Relaxed structures from a DFT study of these cases:
- bis(acetylacetonato)dioxomolybdenum adsorbed on a full inhibitor layer of bis(dimethylamino)dimethylsilane (bound by SiMe2(NMe2)2 + H* → SiC4H12N* + C2H7N; 1.8 per nm²) on amorphous Al2O3 with 7.2 OH per nm²
- the reaction O-H* + MoO2(acac)2 → O-MoO2(acac)* + Hacac (MoO2(acac)2 = bis(acetylacetonato)dioxomolybdenum) at a full inhibitor layer of bis(dimethylamino)dimethylsilane (bound by SiMe2(NMe2)2 + H* → SiC4H12N* + C2H7N; 1.8 per nm²) on amorphous Al2O3 with 7.2 OH per nm²
- the reaction O-[C4H12NSi]* + MoO2(acac)2 → O-MoO(acac)2(O[C4H12NSi])* (MoO2(acac)2 = bis(acetylacetonato)dioxomolybdenum) at a full inhibitor layer of bis(dimethylamino)dimethylsilane (bound by SiMe2(NMe2)2 + H* → SiC4H12N* + C2H7N; 1.8 per nm²) on amorphous Al2O3 with 7.2 OH per nm²
- bis(acetylacetonato)dioxomolybdenum adsorbed on a full inhibitor layer of bis(dimethylamino)dimethylsilane (bound by SiMe2(NMe2)2 + H* → SiC4H12N* + C2H7N; 1.8 per nm²), less one molecule per cell, on amorphous Al2O3 with 7.2 OH per nm²
- the reaction O-H* + MoO2(acac)2 → O-MoO2(acac)* + Hacac (MoO2(acac)2 = bis(acetylacetonato)dioxomolybdenum) at a full inhibitor layer of bis(dimethylamino)dimethylsilane (bound by SiMe2(NMe2)2 + H* → SiC4H12N* + C2H7N; 1.8 per nm²), less one molecule per cell, on amorphous Al2O3 with 7.2 OH per nm²
- the reaction O-[C4H12NSi]* + MoO2(acac)2 → O-MoO(acac)2(O[C4H12NSi])* (MoO2(acac)2 = bis(acetylacetonato)dioxomolybdenum) at a full inhibitor layer of bis(dimethylamino)dimethylsilane (bound by SiMe2(NMe2)2 + H* → SiC4H12N* + C2H7N; 1.8 per nm²), less one molecule per cell, on amorphous Al2O3 with 7.2 OH per nm²

They can include metastable forms and reference structures, such as a clean host or a free molecule. Learned potentials proposed many of the starting structures, and made any amorphous part.

A slab (Al36C18H50MoN2O67Si2), relaxed in r2SCAN+rVV10 with the first 52 atoms held:
176
Lattice="10.3634 0 0 -0.0736 10.699 0 0 0 32.5" pbc="T T F"
H 0.559 4.656 6
H 9.607 0.713 6.199
H 5.632 10.403 6.731
O 0.467 5.129 6.829
O 9.748 10.666 6.761
H 9.216 6.821 7.071
O 5.081 10.394 7.52
H 5.85 3.325 7.611
H 1.074 0.032 7.696
O 8.667 6.339 7.703
O 9.895 2.857 7.856
O 7.309 9.059 7.923
O 7.394 1.112 8.008
O 5.21 2.731 8.013
O 2.407 3.369 8.13
Al 9.449 4.684 8.081
Al 1.776 5.05 8.104
O 2.843 6.349 8.106
Al 8.641 10.293 8.097
O 1.708 0.529 8.281
Al 1.059 2.227 8.485
Al 5.694 1.061 8.626
O 7.882 4.029 8.639
O 9.609 8.793 8.656
Al 8.473 2.212 8.85
Al 5.698 9.097 8.78
Al 8.071 7.672 8.858
O 3.776 9.044 9.201
Al 3.864 3.176 9.336
O 0.419 4.942 9.326
O 9.387 0.712 9.424
Al 3.141 7.388 9.432
O 4.031 1.361 9.509
O 6.329 7.542 9.528
Al 2.936 10.63 9.5
O 5.972 10.427 9.972
Al 6.879 4.149 10.114
O 0.801 2.328 10.245
O 5.134 4.168 10.174
Al 10.305 8.272 10.16
O 1.593 7.613 10.329
O 9.011 7.104 10.36
O 7.605 2.534 10.503
O 2.728 4.054 10.619
Al 0.226 0.58 10.739
O 4.096 6.629 10.674
Al 0.954 4.024 10.781
O 1.936 10.629 10.955
O 7.274 5.504 11.122
Al 5.875 6.843 11.183
O 9.971 9.604 11.252
Al 4.009 4.947 11.604
Al 5.881 10.118 11.641
Al 8.893 5.931 11.703
O 10.057 4.542 11.956
Al 8.011 1.813 12.088
Al 1.99 7.263 12.083
O 9.741 1.331 12.211
O 6.365 8.451 12.201
O 4.382 10.534 12.501
O 6.882 0.548 12.579
O 2.475 5.643 12.569
O 5.236 5.97 12.615
O 0.271 7.417 12.661
Al 2.546 10.398 12.69
O 4.51 3.565 12.76
Al 10.096 9.119 12.895
O 2.722 8.537 13.066
O 7.627 3.117 13.177
O 2.304 1.428 13.328
O 8.615 5.917 13.512
O 0.869 10.23 13.538
Al 0.386 1.208 13.716
Al 3.491 2.591 13.825
Al 6.008 3.338 13.77
Al 9.678 4.356 13.816
Al 7.064 8.518 13.885
O 8.813 8.601 13.941
Al 5.345 0.237 14.038
Al 2.273 5.351 14.318
Al 5.131 6.152 14.317
O 0.312 2.912 14.36
O 5.069 1.915 14.491
O 0.551 5.512 14.536
Al 9.959 7.04 14.456
H 1.251 3.247 14.672
O 2.643 3.739 14.814
O 6.49 7.151 14.812
O 6.614 10.006 14.804
O 9.378 0.934 14.926
O 6.047 4.721 14.892
O 3.493 6.574 14.856
Al 2.833 8.332 14.936
O 3.881 9.975 14.907
Al 7.641 5.619 15.092
O 0.966 8.063 15.196
O 8.651 4.124 15.34
Al 8.029 10.68 15.685
Al 9.142 2.505 15.89
O 8.852 6.736 15.942
H 3.896 10.08 15.873
H 0.751 8.361 16.107
H 8.538 7.589 16.314
O 7.587 1.547 16.479
O 3.073 8.501 16.7
O 8.48 9.403 16.769
H 4.485 1.307 16.883
H 1.102 5.883 17.068
H 9.378 9.394 17.126
O 10.041 2.467 17.348
H 4.452 3.574 17.272
H 5.26 5.136 17.31
H 0.508 2.906 17.541
H 2.772 5.457 17.465
H 5.179 10.581 17.624
C 5.072 0.958 17.735
C 1.907 6.038 17.792
H 1.693 10.589 17.783
Si 6.691 1.867 17.866
C 5.134 4.191 17.856
N 6.416 3.543 18.049
H 7.557 5.32 18.01
Si 2.349 7.838 17.977
N 0.811 8.71 18.163
H 0.062 10.688 18.439
C 1.003 10.131 18.494
H 4.456 1.102 18.628
C 7.422 4.415 18.622
H 8.392 3.919 18.673
H 1.571 5.616 18.742
H 9.965 7.075 18.718
H 4.642 4.43 18.808
O 2.004 2.848 19.091
C 10.231 8.068 19.083
H 7.754 0.123 19.234
H 8.738 1.59 19.208
H 9.311 8.658 19.154
C 7.714 1.215 19.279
H 4.403 7.616 19.303
C 3.433 8.091 19.481
H 1.415 10.28 19.504
H 7.147 4.75 19.634
H 3.612 9.153 19.661
H 0.276 7.954 20.1
H 7.289 1.519 20.238
H 3.003 7.649 20.384
Mo 1.79 3.155 20.745
O 0.685 4.437 20.837
H 5.324 10.61 20.827
H 5.356 5.975 20.859
O 3.4 4.307 21.058
O 0.562 1.641 21.162
O 3.273 1.578 21.19
H 10.176 9.777 21.276
H 8.859 0.128 21.385
C 4.587 4.113 21.528
C 4.466 1.655 21.585
C 5.183 0.357 21.803
C 5.14 2.876 21.799
C 5.346 5.376 21.77
C 9.663 10.481 21.934
H 6.366 5.186 22.096
C 0.276 0.936 22.207
H 6.158 2.848 22.162
H 6.121 0.482 22.341
H 4.453 10.364 22.331
H 4.815 5.96 22.526
H 9.365 9.971 22.847
O 1.959 3.147 22.978
C 0.743 1.193 23.48
C 1.549 2.304 23.811
H 0.438 0.527 24.274
C 1.928 2.507 25.252
H 2.527 3.407 25.357
H 2.493 1.646 25.614
H 1.033 2.585 25.872

A slab (Al36C18H50MoN2O67Si2), relaxed in r2SCAN+rVV10 with the first 52 atoms held:
176
Lattice="10.3634 0 0 -0.0736 10.699 0 0 0 32.5" pbc="T T F"
H 0.559 4.656 6
H 9.607 0.713 6.199
H 5.632 10.403 6.731
O 0.467 5.129 6.829
O 9.748 10.666 6.761
H 9.216 6.821 7.071
O 5.081 10.394 7.52
H 5.85 3.325 7.611
H 1.074 0.032 7.696
O 8.667 6.339 7.703
O 9.895 2.857 7.856
O 7.309 9.059 7.923
O 7.394 1.112 8.008
O 5.21 2.731 8.013
O 2.407 3.369 8.13
Al 9.449 4.684 8.081
Al 1.776 5.05 8.104
O 2.843 6.349 8.106
Al 8.641 10.293 8.097
O 1.708 0.529 8.281
Al 1.059 2.227 8.485
Al 5.694 1.061 8.626
O 7.882 4.029 8.639
O 9.609 8.793 8.656
Al 8.473 2.212 8.85
Al 5.698 9.097 8.78
Al 8.071 7.672 8.858
O 3.776 9.044 9.201
Al 3.864 3.176 9.336
O 0.419 4.942 9.326
O 9.387 0.712 9.424
Al 3.141 7.388 9.432
O 4.031 1.361 9.509
O 6.329 7.542 9.528
Al 2.936 10.63 9.5
O 5.972 10.427 9.972
Al 6.879 4.149 10.114
O 0.801 2.328 10.245
O 5.134 4.168 10.174
Al 10.305 8.272 10.16
O 1.593 7.613 10.329
O 9.011 7.104 10.36
O 7.605 2.534 10.503
O 2.728 4.054 10.619
Al 0.226 0.58 10.739
O 4.096 6.629 10.674
Al 0.954 4.024 10.781
O 1.936 10.629 10.955
O 7.274 5.504 11.122
Al 5.875 6.843 11.183
O 9.971 9.604 11.252
Al 4.009 4.947 11.604
Al 5.88 10.116 11.641
Al 8.892 5.932 11.704
O 10.058 4.544 11.957
Al 8.008 1.814 12.088
Al 1.99 7.263 12.082
O 9.739 1.329 12.212
O 6.366 8.452 12.204
O 4.381 10.537 12.497
O 6.88 0.548 12.58
O 2.472 5.642 12.565
O 5.237 5.969 12.616
O 0.274 7.419 12.665
Al 2.546 10.399 12.69
O 4.507 3.568 12.762
Al 10.096 9.12 12.895
O 2.725 8.536 13.063
O 7.62 3.118 13.175
O 2.302 1.428 13.325
O 8.617 5.92 13.514
O 0.869 10.23 13.54
Al 0.384 1.209 13.716
Al 3.49 2.588 13.823
Al 6.005 3.341 13.772
Al 9.683 4.36 13.817
Al 7.066 8.523 13.89
O 8.816 8.599 13.944
Al 5.349 0.24 14.032
Al 2.273 5.349 14.312
Al 5.134 6.151 14.318
O 0.313 2.915 14.356
O 5.068 1.916 14.488
O 0.554 5.515 14.542
Al 9.964 7.044 14.463
H 1.257 3.248 14.665
O 2.636 3.735 14.81
O 6.491 7.152 14.812
O 6.617 10.014 14.807
O 9.379 0.94 14.932
O 6.045 4.721 14.9
O 3.493 6.566 14.85
Al 2.843 8.326 14.927
O 3.883 9.981 14.901
Al 7.642 5.62 15.093
O 0.98 8.061 15.206
O 8.651 4.126 15.335
Al 8.026 10.692 15.695
Al 9.15 2.515 15.895
O 8.852 6.735 15.948
H 3.911 10.078 15.867
H 0.765 8.355 16.121
H 8.534 7.589 16.314
O 7.61 1.56 16.509
O 3.128 8.478 16.685
O 8.477 9.401 16.763
H 4.555 1.42 16.917
H 9.379 9.389 17.106
H 1.133 5.898 17.216
O 10.057 2.514 17.349
H 4.624 3.699 17.36
H 0.579 2.852 17.49
H 5.461 5.239 17.532
H 1.754 10.604 17.45
H 2.824 5.515 17.561
H 5.185 10.658 17.647
C 5.114 1.039 17.774
Si 6.77 1.877 17.933
C 1.961 6.09 17.908
C 5.307 4.257 18.001
Si 2.388 7.905 17.989
N 0.86 8.803 18.094
H 0.229 0.119 18.167
N 6.569 3.564 18.165
C 1.087 10.251 18.24
H 7.758 5.298 18.34
H 4.494 1.191 18.663
H 8.507 3.822 18.946
C 7.558 4.355 18.871
H 1.676 5.678 18.88
H 10.073 7.265 18.943
H 4.803 4.423 18.966
O 2.06 2.655 19.052
C -0.046 8.312 19.134
H 9.385 8.883 19.135
H 8.841 1.443 19.188
H 1.538 10.499 19.208
H 7.747 0.065 19.288
C 7.794 1.158 19.309
H 4.379 7.723 19.442
C 3.448 8.295 19.48
H 3.71 9.355 19.474
H 7.215 4.615 19.888
H 0.39 8.4 20.143
H 7.467 1.505 20.292
H 2.943 8.068 20.423
Mo 1.752 2.529 20.713
H 5.633 0.298 20.81
H 9.242 6.064 20.818
O 0.519 1.382 20.879
O 0.562 4.116 20.989
O 3.32 1.306 21.056
O 3.272 4.073 21.121
H 5.065 5.958 21.129
C 0.7 5.267 21.555
C 3.156 5.204 21.662
H 4.66 9.772 21.678
C 5.172 0.07 21.771
C 9.775 5.991 21.768
C 1.912 5.815 21.934
C 4.432 5.906 22.016
C 4.082 1.047 22.062
H 9.925 6.986 22.181
H 9.147 5.4 22.438
H 1.905 6.793 22.392
H 4.268 6.907 22.41
H 5.928 0.058 22.554
H 4.968 5.302 22.753
O 1.88 2.689 22.921
C 3.913 1.573 23.333
C 2.803 2.353 23.709
H 4.639 1.309 24.088
C 2.663 2.812 25.131
H 2.585 3.902 25.142
H 1.728 2.424 25.541
H 3.494 2.499 25.759

A slab (Al36C8H36N2O61Si2), relaxed in r2SCAN+rVV10 with the first 52 atoms held:
145
Lattice="10.3634 0 0 -0.0736 10.699 0 0 0 27.5" pbc="T T F"
H 0.559 4.656 6
H 9.607 0.713 6.199
H 5.632 10.403 6.731
O 0.467 5.129 6.829
O 9.748 10.666 6.761
H 9.216 6.821 7.071
O 5.081 10.394 7.52
H 5.85 3.325 7.611
H 1.074 0.032 7.696
O 8.667 6.339 7.703
O 9.895 2.857 7.856
O 7.309 9.059 7.923
O 7.394 1.112 8.008
O 5.21 2.731 8.013
O 2.407 3.369 8.13
Al 9.449 4.684 8.081
Al 1.776 5.05 8.104
O 2.843 6.349 8.106
Al 8.641 10.293 8.097
O 1.708 0.529 8.281
Al 1.059 2.227 8.485
Al 5.694 1.061 8.626
O 7.882 4.029 8.639
O 9.609 8.793 8.656
Al 8.473 2.212 8.85
Al 5.698 9.097 8.78
Al 8.071 7.672 8.858
O 3.776 9.044 9.201
Al 3.864 3.176 9.336
O 0.419 4.942 9.326
O 9.387 0.712 9.424
Al 3.141 7.388 9.432
O 4.031 1.361 9.509
O 6.329 7.542 9.528
Al 2.936 10.63 9.5
O 5.972 10.427 9.972
Al 6.879 4.149 10.114
O 0.801 2.328 10.245
O 5.134 4.168 10.174
Al 10.305 8.272 10.16
O 1.593 7.613 10.329
O 9.011 7.104 10.36
O 7.605 2.534 10.503
O 2.728 4.054 10.619
Al 0.226 0.58 10.739
O 4.096 6.629 10.674
Al 0.954 4.024 10.781
O 1.936 10.629 10.955
O 7.274 5.504 11.122
Al 5.875 6.843 11.183
O 9.971 9.604 11.252
Al 4.009 4.947 11.604
Al 5.879 10.117 11.642
Al 8.892 5.934 11.702
O 10.056 4.546 11.952
Al 8.009 1.812 12.088
Al 1.991 7.263 12.083
O 9.738 1.325 12.213
O 6.365 8.453 12.205
O 4.383 10.534 12.506
O 6.881 0.547 12.581
O 2.476 5.643 12.569
O 5.236 5.97 12.617
O 0.273 7.415 12.66
Al 2.548 10.394 12.689
O 4.51 3.566 12.763
Al 10.1 9.117 12.894
O 2.723 8.535 13.069
O 7.623 3.114 13.179
O 2.312 1.421 13.335
O 8.616 5.918 13.511
O 0.872 10.228 13.536
Al 0.393 1.208 13.713
Al 3.495 2.588 13.83
Al 6.008 3.34 13.775
Al 9.68 4.361 13.81
Al 7.069 8.524 13.89
O 8.818 8.599 13.94
Al 5.358 0.236 14.041
O 0.317 2.921 14.322
Al 2.273 5.351 14.315
Al 5.133 6.155 14.318
O 5.073 1.913 14.496
O 0.553 5.514 14.54
Al 9.959 7.041 14.457
H 1.252 3.248 14.647
O 2.641 3.738 14.814
O 6.491 7.155 14.812
O 6.636 10.018 14.812
O 9.406 0.938 14.946
O 6.046 4.724 14.899
O 3.493 6.571 14.861
Al 2.835 8.328 14.941
O 3.912 9.952 14.917
Al 7.642 5.621 15.093
O 0.966 8.064 15.194
O 8.654 4.125 15.335
Al 8.055 10.676 15.7
Al 9.153 2.512 15.892
O 8.854 6.733 15.942
H 3.942 10.039 15.884
H 0.746 8.379 16.097
H 8.543 7.588 16.316
O 7.649 1.542 16.527
O 3.059 8.497 16.706
O 8.505 9.383 16.761
H 4.56 1.245 16.918
H 9.398 9.353 17.13
H 0.986 5.959 17.193
O 10.166 2.582 17.288
H 0.42 3.311 17.368
H 4.421 3.468 17.407
H 5.175 5.055 17.37
H 2.685 5.525 17.443
H 5.302 10.523 17.616
H 1.754 10.623 17.643
C 5.158 0.889 17.759
Si 6.747 1.845 17.92
C 5.11 4.121 17.943
C 1.847 6.095 17.854
H 7.487 5.337 18.007
Si 2.327 7.897 18.01
N 6.419 3.516 18.081
H 0.182 0.123 18.239
N 0.81 8.811 18.167
C 1.031 10.251 18.372
C 7.401 4.432 18.628
H 4.552 0.977 18.665
H 8.39 3.972 18.663
H 1.599 5.657 18.825
H 4.669 4.366 18.921
H 9.993 7.247 18.945
H 7.9 0.135 19.241
C 10.249 8.282 19.176
H 9.321 8.861 19.184
C 7.78 1.218 19.33
H 8.777 1.662 19.308
H 4.321 7.538 19.399
H 1.411 10.472 19.381
C 3.418 8.146 19.501
H 7.13 4.765 19.641
H 3.736 9.187 19.593
H 0.306 8.324 20.192
H 7.318 1.433 20.296
H 2.928 7.856 20.433

A slab (Al36C18H50MoN2O67Si2), relaxed in r2SCAN+rVV10 with the first 52 atoms held:
176
Lattice="10.3634 0 0 -0.0736 10.699 0 0 0 32.5" pbc="T T F"
H 0.559 4.656 6
H 9.607 0.713 6.199
H 5.632 10.403 6.731
O 0.467 5.129 6.829
O 9.748 10.666 6.761
H 9.216 6.821 7.071
O 5.081 10.394 7.52
H 5.85 3.325 7.611
H 1.074 0.032 7.696
O 8.667 6.339 7.703
O 9.895 2.857 7.856
O 7.309 9.059 7.923
O 7.394 1.112 8.008
O 5.21 2.731 8.013
O 2.407 3.369 8.13
Al 9.449 4.684 8.081
Al 1.776 5.05 8.104
O 2.843 6.349 8.106
Al 8.641 10.293 8.097
O 1.708 0.529 8.281
Al 1.059 2.227 8.485
Al 5.694 1.061 8.626
O 7.882 4.029 8.639
O 9.609 8.793 8.656
Al 8.473 2.212 8.85
Al 5.698 9.097 8.78
Al 8.071 7.672 8.858
O 3.776 9.044 9.201
Al 3.864 3.176 9.336
O 0.419 4.942 9.326
O 9.387 0.712 9.424
Al 3.141 7.388 9.432
O 4.031 1.361 9.509
O 6.329 7.542 9.528
Al 2.936 10.63 9.5
O 5.972 10.427 9.972
Al 6.879 4.149 10.114
O 0.801 2.328 10.245
O 5.134 4.168 10.174
Al 10.305 8.272 10.16
O 1.593 7.613 10.329
O 9.011 7.104 10.36
O 7.605 2.534 10.503
O 2.728 4.054 10.619
Al 0.226 0.58 10.739
O 4.096 6.629 10.674
Al 0.954 4.024 10.781
O 1.936 10.629 10.955
O 7.274 5.504 11.122
Al 5.875 6.843 11.183
O 9.971 9.604 11.252
Al 4.009 4.947 11.604
Al 8.889 5.935 11.703
Al 5.905 10.129 11.652
O 10.052 4.545 11.96
Al 8.03 1.809 12.083
Al 1.975 7.266 12.082
O 9.763 1.347 12.203
O 6.352 8.438 12.199
O 2.449 5.637 12.545
O 4.4 10.516 12.526
O 6.975 0.504 12.553
O 5.242 5.951 12.608
O 0.252 7.428 12.671
Al 2.544 10.381 12.714
O 4.494 3.568 12.776
Al 10.067 9.133 12.898
O 2.722 8.52 13.071
O 7.625 3.1 13.198
O 2.284 1.434 13.293
O 8.601 5.917 13.519
O 0.86 10.222 13.541
Al 0.394 1.203 13.704
Al 3.462 2.584 13.822
Al 5.996 3.318 13.77
Al 9.672 4.368 13.815
Al 7.035 8.522 13.877
O 8.782 8.619 13.95
Al 5.217 0.194 14.122
Al 2.251 5.349 14.288
Al 5.124 6.136 14.302
O 0.277 2.904 14.377
O 5.04 1.899 14.487
O 0.537 5.521 14.539
Al 9.942 7.049 14.453
H 1.246 3.248 14.687
O 2.579 3.728 14.788
O 3.482 6.558 14.805
O 6.47 7.147 14.811
O 6.534 9.997 14.817
O 9.337 0.913 14.881
O 6.035 4.706 14.907
O 3.648 10.066 14.904
Al 2.81 8.311 14.956
Al 7.63 5.63 15.105
O 0.953 8.065 15.191
O 8.654 4.139 15.366
H 3.3 10.505 15.709
Al 7.979 10.688 15.669
Al 9.153 2.497 15.798
O 8.844 6.76 15.938
H 0.801 8.306 16.114
H 8.557 7.616 16.326
O 7.644 1.587 16.506
O 2.215 0.923 16.659
O 3.024 8.343 16.711
H 4.855 2.934 16.841
O 8.439 9.43 16.774
H 4.269 5.388 16.936
O 10.304 2.403 17.136
H 2.582 5.144 17.349
H 4.619 1.287 17.404
H 6.24 4.715 17.449
H 9.098 9.69 17.432
C 5.086 2.243 17.652
C 3.509 5.621 17.682
H 0.669 6.605 17.747
H 7.82 5.46 17.825
Mo 1.185 1.369 17.957
Si 6.898 2.033 17.955
Si 3.303 7.451 18.024
C 7.021 4.804 18.203
H 5.704 7.908 18.211
H 0.135 8.209 18.31
O 0.242 0.008 18.402
N 7.55 3.501 18.549
H 4.605 2.62 18.559
H 3.804 5.12 18.61
C 0.638 7.276 18.611
H 6.751 10.421 18.805
C 4.843 8.098 18.861
H 9.495 4.146 19.047
H 4.764 9.181 18.971
O 1.409 3.063 19.116
H 6.579 5.307 19.076
N 1.966 7.516 19.137
C 7.252 0.664 19.157
H 8.326 0.501 19.267
O 2.646 0.757 19.373
H -0.002 6.795 19.366
C 8.651 3.601 19.484
H 9.011 2.615 19.777
H 5.053 7.654 19.837
H 1.977 5.52 20.035
H 6.836 0.893 20.141
C 2.003 3.389 20.214
H 1.521 9.294 20.224
C 3.143 1.253 20.432
H 8.334 4.131 20.397
C 1.949 8.291 20.354
H 9.453 9.373 20.402
H 4.52 10.389 20.625
C 1.674 4.736 20.744
H 2.962 8.4 20.742
C 2.881 2.55 20.878
H 0.59 4.814 20.86
H 1.354 7.773 21.124
C 4.017 0.362 21.257
C 9.101 9.53 21.423
H 8.026 9.368 21.475
O 0.385 0.594 21.677
H 2.15 4.911 21.708
H 3.337 2.891 21.797
C 9.566 0.207 21.864
H 4.678 0.942 21.9
H 3.289 10.452 21.888
H 9.61 8.797 22.054
H 0.324 1.966 22.234
C 8.612 1.06 22.496
H 7.598 0.722 22.652
O 10.202 2.766 22.684
C 8.978 2.328 22.877
H 8.011 4.211 22.909
C 8.058 3.305 23.516
H 7.058 2.894 23.633
H 8.449 3.593 24.495

A slab (Al36C13H42MoN2O65Si2), relaxed in r2SCAN+rVV10 with the first 52 atoms held:
161
Lattice="10.3634 0 0 -0.0736 10.699 0 0 0 32.5" pbc="T T F"
H 0.559 4.656 6
H 9.607 0.713 6.199
H 5.632 10.403 6.731
O 0.467 5.129 6.829
O 9.748 10.666 6.761
H 9.216 6.821 7.071
O 5.081 10.394 7.52
H 5.85 3.325 7.611
H 1.074 0.032 7.696
O 8.667 6.339 7.703
O 9.895 2.857 7.856
O 7.309 9.059 7.923
O 7.394 1.112 8.008
O 5.21 2.731 8.013
O 2.407 3.369 8.13
Al 9.449 4.684 8.081
Al 1.776 5.05 8.104
O 2.843 6.349 8.106
Al 8.641 10.293 8.097
O 1.708 0.529 8.281
Al 1.059 2.227 8.485
Al 5.694 1.061 8.626
O 7.882 4.029 8.639
O 9.609 8.793 8.656
Al 8.473 2.212 8.85
Al 5.698 9.097 8.78
Al 8.071 7.672 8.858
O 3.776 9.044 9.201
Al 3.864 3.176 9.336
O 0.419 4.942 9.326
O 9.387 0.712 9.424
Al 3.141 7.388 9.432
O 4.031 1.361 9.509
O 6.329 7.542 9.528
Al 2.936 10.63 9.5
O 5.972 10.427 9.972
Al 6.879 4.149 10.114
O 0.801 2.328 10.245
O 5.134 4.168 10.174
Al 10.305 8.272 10.16
O 1.593 7.613 10.329
O 9.011 7.104 10.36
O 7.605 2.534 10.503
O 2.728 4.054 10.619
Al 0.226 0.58 10.739
O 4.096 6.629 10.674
Al 0.954 4.024 10.781
O 1.936 10.629 10.955
O 7.274 5.504 11.122
Al 5.875 6.843 11.183
O 9.971 9.604 11.252
Al 4.009 4.947 11.604
Al 8.891 5.937 11.698
Al 5.899 10.131 11.655
O 10.052 4.548 11.953
Al 8.031 1.807 12.08
Al 1.98 7.273 12.087
O 9.767 1.348 12.199
O 6.354 8.439 12.191
O 6.968 0.508 12.552
O 2.466 5.652 12.561
O 5.236 5.958 12.612
O 4.401 10.512 12.555
O 0.25 7.423 12.657
Al 2.545 10.381 12.696
O 4.502 3.557 12.781
Al 10.082 9.128 12.897
O 2.718 8.527 13.089
O 7.625 3.093 13.195
O 2.309 1.423 13.309
O 8.599 5.923 13.509
O 0.871 10.226 13.528
Al 0.421 1.214 13.689
Al 6.001 3.315 13.78
Al 9.676 4.369 13.804
Al 3.478 2.581 13.853
Al 7.043 8.511 13.863
O 8.791 8.621 13.949
Al 5.258 0.188 14.138
O 0.293 2.916 14.346
Al 2.253 5.364 14.303
Al 5.12 6.142 14.31
Al 9.93 7.043 14.449
O 5.058 1.894 14.516
O 0.534 5.526 14.526
H 1.25 3.26 14.674
O 2.593 3.746 14.781
O 6.475 7.148 14.804
O 6.591 9.989 14.806
O 9.389 0.913 14.868
O 6.037 4.712 14.902
O 3.487 6.573 14.855
Al 2.796 8.313 14.991
O 3.781 9.967 14.984
Al 7.626 5.625 15.09
O 0.925 8.071 15.168
O 8.64 4.13 15.338
Al 8.062 10.637 15.631
Al 9.139 2.491 15.774
O 8.838 6.733 15.941
H 3.643 10.228 15.911
H 0.743 8.407 16.056
H 8.566 7.587 16.344
O 7.699 1.509 16.503
O 2.354 1.455 16.699
O 2.872 8.416 16.775
O 8.546 9.402 16.752
H 4.686 0.909 17
H 2.971 5.189 16.97
O 10.249 2.559 17.126
H 1.284 5.681 17.105
H 5.109 4.523 17.197
H 5.652 10.2 17.332
H 9.245 9.661 17.366
H 4.36 2.975 17.583
C 2.255 5.704 17.612
C 5.39 0.471 17.712
H 7.369 5.011 17.923
Mo 1.21 1.642 17.96
Si 6.841 1.598 17.95
C 5.033 3.743 17.964
H 5.245 6.955 18.045
Si 2.835 7.43 18.068
O 0.514 0.108 18.224
N 6.337 3.199 18.283
H 0.048 7.073 18.42
H 2.155 5.105 18.52
H 4.828 0.288 18.627
C 7.277 4.225 18.689
H 8.276 3.814 18.846
C 4.558 7.362 18.793
H 4.572 4.199 18.852
H 10.223 8.761 18.944
H 4.932 8.357 19.047
H 8.331 0.021 19.137
C 0.313 7.796 19.194
C 7.942 1.02 19.334
N 1.753 7.9 19.346
O 2.748 1.502 19.351
H 8.794 1.679 19.504
O 0.648 3.064 19.458
H 6.949 4.722 19.613
H 4.62 6.733 19.684
H 10.207 7.465 20.131
H 1.732 9.857 20.172
H 7.365 0.975 20.263
H 5.255 2.087 20.333
C 3.149 2.134 20.393
C 2.112 8.848 20.38
C 1.228 3.615 20.452
H 3.195 8.906 20.487
H 1.025 5.699 20.617
H 9.859 4.818 20.78
H 4.525 0.604 20.953
C 4.453 1.692 20.967
C 2.456 3.193 20.959
C 0.551 4.805 21.044
H 1.697 8.532 21.349
H 2.875 3.701 21.815
H 4.592 2.066 21.98
H 0.682 4.847 22.125
